Simulation summary

HSE06 with spin–orbit coupling gives free carriers (electrons) in LaRhTeO$_6$ [P$\bar{3}$1c] a S (300 K, doping 1e+18 cm⁻³) of -750 uV/K, a S (300 K, doping 1e+19 cm⁻³) of -551 uV/K, a S (300 K, doping 1e+20 cm⁻³) of -353 uV/K and a S (300 K, doping 1e+21 cm⁻³) of -151 uV/K.
r2SCAN gives Y$_3$GaN [Cmcm] an energy above hull (E$_{hull}$) of 39 meV per atom, an atomization energy per atom of 5.08 eV atom⁻¹, a total DOS at the Fermi energy of 0.37 per eV per atom and a band-structure Sommerfeld coefficient γ$_{band}$ of 4.35 mJ/(mol K²).
r2SCAN gives Hf$_3$PtAu$_2$Zn$_3$ [P$\bar{6}$2m] a η$_Q$(Hf) of 0.87, a Pt-site V$_{zz}$ of 13.7 ×10²¹ V/m² and a η$_Q$(Pt) of 0.00.
HSE06 with spin–orbit coupling predicts that p-type transport in Sr$_2$SnO$_2$Se$_2$ [C2/m] has a peak thermoelectric power factor per relaxation time at room temperature of 22 ×10¹⁰ W/(m K² s), a peak thermoelectric power factor per relaxation time at 600 K of 48 ×10¹⁰ W/(m K² s) and a peak thermoelectric power factor per relaxation time at 900 K of 62 ×10¹⁰ W/(m K² s).
r2SCAN gives La$_4$PdPt$_2$ [C2/m] a Pt-site V$_{zz}$ of -26.5 ×10²¹ V/m² and a η$_Q$(Pt) of 0.36.
HSE06 with spin–orbit coupling predicts that La$_3$SbS$_6$ [Cmc2$_1$] has a conductivity-to-relaxation-time ratio (undoped, c direction, 900 K) of 5.1e-05 ×10¹⁸ per Ω m s.
r²SCAN with HSE06 band edges predicts that W incorporated on the Ta sublattice ($\mathrm{W_{Ta}}$) in Bi$_3$TaO$_7$ [P$\bar{1}$] (site 1b at 0 0 0.5) (remark: further charges may be stable) has a classical barrier ΔE$_b$ for non-radiative hole capture in the 0 charge state of 1.31 eV.
r2SCAN gives the 197Au Mössbauer effect in LaAu$_2$ [P6/mmm] an Au quadrupole splitting of 3.77 mm/s, an Au-site V$_{zz}$ of 35.6 ×10²¹ V/m² and a η$_Q$(Au) of 0.00.
r2SCAN predicts that RbAcHgO3 [P21/m] has a size of the Hg NMR quadrupolar coupling C$_Q$ of 726 MHz and a maximum mercury nuclear quadrupole resonance (NQR) frequency of 363 MHz.
r2SCAN predicts that the 197Au Mössbauer effect in Ca$_4$Au [Fdd2] has an Au quadrupole splitting of 0.34 mm/s, an Au-site V$_{zz}$ of 3.18 ×10²¹ V/m² and a η$_Q$(Au) of 0.19.
r²SCAN+rVV10 predicts that a-Se$_{82}$Sb$_{11}$S$_7$ has an average coordination number Z of 2.120 and an E$_{form}$ of 0.018 eV atom⁻¹.
r2SCAN predicts that Sc$_5$Ga$_2$ [Ibam] has a mean-field transition temperature T$_{MF}$ of 234 K and a Θ$_{CW}$ of 227 K.
HSE06 with spin–orbit coupling gives AuTe2Cl [Cmcm] an intrinsic Seebeck coefficient at room temperature of 6 uV/K.
r²SCAN+rVV10 with HSE06 band edges gives a chalcopyrite MgGeP$_2$(001)/tetragonal ZnGeAs$_2$(100) stack (remark: not checked against measurements) a hole barrier from MgGeP$_2$ into ZnGeAs$_2$ of -0.73 eV and an electron barrier from ZnGeAs$_2$ into MgGeP$_2$ of 0.33 eV.
r²SCAN+rVV10 gives BaIn$_2$Se$_4$ [I422] a root mean square atomic displacement (Ba, ∥ c, 298 K) of 0.147 Å, a root mean square atomic displacement (Ba, ⊥ c, 298 K) of 0.110 Å, a root mean square atomic displacement (In, ∥ c, 298 K) of 0.095 Å, a root mean square atomic displacement (In, ⊥ c, 298 K) of 0.133 Å, a root mean square atomic displacement (Se, ∥ c, 298 K) of 0.121 Å and a root mean square atomic displacement (Se, ⊥ c, 298 K) of 0.122 Å.
r²SCAN shifted to the HSE06 gap predicts that K4Ba3PaO8 [C2/m] has a direct optical absorption coefficient α at λ = 589 nm of 27 per μm.